Simulation summary

Within r²SCAN, Mn at an interstitial site in rutile titanium dioxide (space group P42/mnm, tetragonal) is found to have a d_min(Mn–O), q = +7 of 1.62 Å, a d_min(Mn–O), q = +6 of 1.64 Å, a d_min(Mn–O), q = +4 of 1.82 Å, a d_min(Mn–O), q = +2 of 1.84 Å and a d_min(Mn–O), q = +1 of 1.90 Å.